Calculated properties

[r²SCAN] tetragonal TiNiRh4Zn2 (P4/mmm, no. 123): ε_2 at 3 eV excluding the intraband (Drude) term = 22, ε_2 at 5 eV excluding the intraband (Drude) term = 7.1
[r²SCAN] tetragonal CeUN2H (P4/nmm, no. 129): Ce atomic magnetic moment μ(Ce) = 0.76 μ_B, U atomic magnetic moment μ(U) = 1.31 μ_B
[r²SCAN] SrNbIr (P4/nmm): V_zz at the Sr nucleus = -1.72 ×10²¹ V/m², (V_xx − V_yy)/V_zz at the Sr site = 0.00, modulus of the strontium nuclear quadrupole coupling e²Qq/h = 12.6 MHz, highest NQR transition frequency for Sr = 2.11 MHz, V_zz at the Nb nucleus = 7.92 ×10²¹ V/m², (V_xx − V_yy)/V_zz at the Nb site = 0.00
[r2SCAN+rVV10] rhombohedral Ba3La3YTe8 (R-3m, no. 166): shortest Y–Te bond length = 3.14 Å, shortest La–Te bond length = 3.23 Å, shortest Ba–Te bond length = 3.43 Å
[r2SCAN+U shifted to the HSE06 gap] PrMn2O5 (Pbam): long-wavelength refractive index = 2.25, high-frequency dielectric constant = 5.07, index of refraction at 589 nm = 2.35, long-wavelength refractive-index anisotropy = 0.160, birefringence at 589 nm = 0.178, Abbe number (ν_d) = 16
[r2SCAN+U] orthorhombic Rb2CuClF3 (Aea2, no. 41): ΔE_f = -2.3 eV atom⁻¹
[r2SCAN+rVV10] hexagonal SrZn3Sb3 (P63/m, no. 176): reflectivity (450 nm) = 42 %, reflectivity (550 nm) = 33 %, reflectivity (633 nm) = 26 %, reflectivity (650 nm) = 25 %
[r²SCAN] cubic Ti3Zn2N (P4132, no. 213) (remark: metallic, and in good metals electrons carry most of the heat): B/G ratio = 1.46, compressional wave velocity = 7.03 km/s, transverse sound velocity = 4.21 km/s, Debye-averaged speed of sound = 4.65 km/s, Debye temperature T_D = 586 K, κ_min = 1.5 W/m-K
[r²SCAN] hexagonal ErGa2 (P6/mmm, no. 191) (remark: metallic, and in good metals electrons carry most of the heat): B/G ratio = 1.37, compressional wave velocity = 4.47 km/s, transverse sound velocity = 2.72 km/s, Debye-averaged speed of sound = 3.01 km/s, Debye temperature T_D = 329 K, κ_min = 0.74 W/m-K
[r2SCAN+U shifted to the HSE06 gap] ScVO3 (Pnma): real part of the refractive index for E ∥ a at 589 nm = 2.55, refractive index along the b axis at 589 nm = 2.11, refractive index along the c axis at 589 nm = 2.49
[HSE] orthorhombic BiOF (Pbcm, no. 57): computed electronic band gap = 4.4 eV; vs expt.: BiOF (matlockite (PbFCl) type, P4/nmm): band gap 3.6 eV
[r2SCAN+rVV10] V2TeSe3 (Pm): d ln μ/d ln V of the magnetic moment μ = 0.49, bulk modulus (K) = 34.6 GPa
[r²SCAN] orthorhombic YAg5Zn7 (Imm2, no. 44): average Bader volume of Y = 16.9 Å3, average Bader volume of Ag = 18.9 Å3, average Bader volume of Zn = 15.8 Å3
[HSE] orthorhombic Sn4OS3 (Pmn21, no. 31): computed minimum direct band gap = 1.78 eV, computed band gap with SOC = 1.04 eV, computed direct gap E_g,dir with spin-orbit coupling included = 1.74 eV
[r2SCAN+rVV10] BaSrRu2Si2 (P4mm): volume-normalized absorption cross section of a small nanosphere in water (400–700 nm) = 20 μm²/μm³, volume-normalized absorption cross section of a small nanosphere in water (700–1350 nm) = 13 μm²/μm³
[r²SCAN] hexagonal Pr5Ru19P12 (P-62m, no. 189): plasma frequency ω_p = 1.96 eV, √⟨v_F²⟩ = 2.28 ×10⁵ m/s, ρ_0λ product = 31.0 ×10⁻¹⁶ Ω m², minimum plasma energy ħω_p = 1.20 eV, maximum plasma frequency = 2.94 eV, resistivity–mean free path product along the best axis = 14.2 ×10⁻¹⁶ Ω m²